Computed values

Calculations on Rh₄CdMg₇ (C2/m) (closely spaced dopants) with r²SCAN yield an average DOS within approximately ±0.4 eV of the Fermi level of 0.373 states/eV per atom and a pair interaction energy E_int (negative values indicate attraction) of -0.009 eV.
Calculations on sulfur-site bismuth (site 3 of 4) in TaZr₂HfS₈ (C2/m) (1-in-16 replacement) with rev-vdW-DF2 (remark: doubtful: it includes the strain energy of another functional's geometry) yield a substitution energy E_sub of 3.18 eV.
With rMS-RPBEl, we obtain for the (100) surface of NbMoO4 (I-4m2) (7.9 Å film) (remark: doubtful: it includes the strain energy of another functional's geometry) a surface energy per unit area of 0.87 J/m2.
Calculations on a neutral Rb vacancy (10-fold site) in RbSO2H (C2/m) (40-atom cell, from the pure elements) with PBEsol (remark: doubtful: the cell isn't fully relaxed) yield a defect formation energy of 4.40 eV.
With r²SCAN, we obtain for copper-site silver in SnCuLa₃S₇ (P6₃) (1-in-4 replacement) a unit cell dimension a of 10.38 Å, a unit-cell edge length c of 6.107 Å, an average of the 3 shortest interatomic distances from the doping site of 2.450 Å and a relative change in volume per atom of 0.323 %.
With r²SCAN, we obtain for PtRu(110) surface (P4/nmm) (7.6 Å thick) a calculated band gap of 0.00 eV.
With r²SCAN, we obtain for CaBa₂B₂S₆ (C2/m) a calculated band gap of 2.55 eV.
Calculations on tin-site gallium (next to 5 S and 1 Te) in Sn₄S₆SeTe (Cm) (1-in-8 replacement) with r²SCAN yield a unit cell dimension a of 12.90 Å, a cell length b of 7.675 Å, a unit-cell edge length c of 7.354 Å, an average of the 6 shortest interatomic distances from the doping site of 2.593 Å and a relative change in volume per atom of -2.440 %.
With optB88-vdW, we obtain for GaNbZr(100) surface (P4/nmm) (9.6 Å thick) (remark: doubtful: it includes the strain energy of another functional's geometry) a surface energy per unit area of 2.18 J/m2.
Calculations on titanium-site niobium (site 2 of 2) in GaTi₃O (Cmcm) (1-in-18 replacement) with r²SCAN yield an average DOS within approximately ±0.4 eV of the Fermi level of 0.605 states/eV per atom.
With r²SCAN, we obtain for MnZrGe₂ (P4/nmm) (remark: doubtful) an average DOS within approximately ±0.2 eV of the Fermi level of 0.398 states/eV per atom and a spin polarization P close to the Fermi level of -3.88 %.
Calculations on a (110)-oriented slab of PdPtZrSc (~9 Å thick) with r²SCAN yield a calculated band gap of 0.00 eV.
With optB88-vdW, we obtain for AlCo₃Nb₂ (P6₃/mmc) an average DOS within approximately ±0.4 eV of the Fermi level of 1.289 states/eV per atom.
Calculations on Ga₃Pt₄MnCa₂ (P4̄m2) with r²SCAN yield a unit cell dimension a of 4.095 Å and a unit-cell edge length c of 11.10 Å.
With r²SCAN, we obtain for ReNaF₆(001) surface (Fm3̄m) (8.4 Å thick) a mean nearest-neighbor separation of 1.931 Å, a slab thickness between the outermost nuclei of 8.073 Å and a shortest interatomic distance of 1.844 Å.
Calculations on MgS (Cm) with AM05 yield a hole eff. mass (directional harmonic avg.) of 0.759 m0.
Calculations on the (010) surface of CaBiO2Cl (P21/m) (8.2 Å film) with r2SCAN+D4+SOC (remark: doubtful: it includes the strain energy of another functional's geometry) yield a surface energy per unit area of 0.64 J/m2.
Calculations on Ni₂Pd₂TiZrHfAs₄ (Pm) with PET-OMat-S (machine-learned potential) yield an enthalpy of formation of -0.75 eV/atom.
Calculations on PdCoTiZr (P4mm) with PBEsol yield a calculated band gap of 0.00 eV.
Calculations on a sheet of V2CrS6 (C2/m) (1 layer) with r²SCAN yield an average DOS within approximately ±0.2 eV of the Fermi level of 0.444 states/eV per atom, a spin polarization P close to the Fermi level of 85.66 % and a maximum spin magnetic moment on a single atom of 2.595 μ_B.
Calculations on Zn₄VTi(110) surface (P4/mmm) (7.7 Å thick) with r²SCAN (remark: doubtful) yield a surface energy per unit area of 1.44 J/m2.
Calculations on lead-site gallium in Pb₂HgSr₄ (R3̄m) (1-in-8 replacement) with MACE-MPA-0 (machine-learned potential) yield a substitution energy E_sub of 0.75 eV.
Calculations on InPS₃Se (P1) with PBEsol yield an isotropic shear modulus μ (Hill approximation) of 11.92 GPa, an isotropic Young's modulus in the Voigt–Reuss–Hill (VRH) scheme of 29.91 GPa and an isotropic Poisson ratio (VRH) of 0.255.
With r2SCAN+D3(BJ), we obtain for a neutral H interstitial in Rb2PdH6 (Fm-3m) (36-atom cell, from the pure elements) a defect formation energy of 0.87 eV.